{"formula": "TiPdP", "sg": "Pnma", "xc": "r²SCAN", "shear modulus of elasticity [GPa]": 67.7, "modulus of elasticity in tension [GPa]": 179, "ν": 0.32, "density [g/cm^3]": 7.13, "hydrostatic bulk modulus [GPa]": 170, "universal anisotropy factor AU": 0.49}